Computed values

When a vacancy of O in rutile TiO2 in P42/mnm (charge 0, spin 1, about C1 symmetry, nucleus: O with 3 Ti at 1.87 to 2.00 Å, 9.32 Å from the atom with the most spin) is calculated with HSE06 hybrid DFT (remark: the sign means little, as η is near 1), the e²qQ/h for ¹⁷O is -1.32 MHz and the EFG asymmetry parameter η is 0.97.
We ran r2SCAN on HSE06 geometries on a complex of a lanthanum atom occupying an aluminum lattice site and a chlorine atom occupying an oxygen lattice site in corundum (aluminum oxide) (charge 0, spin 1/2, about C1 symmetry, nucleus: O with 4 Al at 1.86 to 2.09 Å and 1 La at 2.81 Å, 2.81 Å from the atom with the most spin) (remark: this charge is never the stable one) and found that its e²qQ/h for ¹⁷O is 1.36 MHz and its net spin within the atom's Voronoi cell is 0.041 electrons.
When a complex of an yttrium atom occupying a hafnium lattice site and an indium atom occupying a hafnium lattice site in baddeleyite-type hafnia (charge -1, spin 1/2, about C1 symmetry, nucleus: O with 2 Hf at 2.14 to 2.18 Å, 1 In at 2.19 Å and 1 Y at 2.32 Å, 2.47 Å from the atom with the most spin) is calculated with DD-PBE0 on HSE06 geometries (remark: this charge is never the stable one; the sign means little, as η is near 1), the e²qQ/h for ¹⁷O is -1.85 MHz.
When a complex of a strontium atom occupying a zirconium lattice site and a chlorine atom occupying an oxygen lattice site in m-zirconium dioxide (charge -2, spin 1/2, on the O site with 3 Zr at a mean 2.09 Å, about C1 symmetry, nucleus: O with 4 Zr at 2.14 to 2.30 Å, 3.75 Å from the atom with the most spin) is calculated with r2SCAN on HSE06 geometries, the e²qQ/h for ¹⁷O is -0.42 MHz and the net spin within the atom's Voronoi cell is 0.022 electrons.